Simulation summary

compound	functional	d_Pb-Cl (central atom-ligand bond) [Å]	IAO atomic charge at the Pb centre [e]	atoms-in-molecules (AIM) charge of the central Pb atom [e]
gaseous PbCl3	PBE0-D3(BJ)	2.444	0.96	1.38